[r²SCAN+rVV10] hydroxylated hexagonal La2O3(0001), with 10.0 OH per nm², N atom (in C4H12N2Ti; bonded to 2 C and Ti; accepting an H bond from O; one of 2 alike) of the adsorbed product of the step O-H* + O-Ti(NMe2)3* → (O)2Ti(NMe2)2* + HNMe2 (earlier: Ti(NMe2)4 binds at O-H and loses NMe2 as HNMe2), coverage 0.83 per nm² (remark: one of several forms of this termination; the surface is metastable, as it has a lower form; the product may have lower forms): bond length N-C = 1.44 Å, bond length N-Ti = 1.97 Å, hydrogen-bond length from H to its acceptor (accepted from O) = 1.96 Å, height above the adsorbate-free surface's top heavy atom = 2.3 Å